crystal; space group; functional; theoretical density [g/cm3]; ΔE vs. competing phases [meV per atom]; E_coh [eV per atom]
tetragonal Ca2OsO6; P42/mnm, tetragonal; r2SCAN; 4.93; -6; 5.32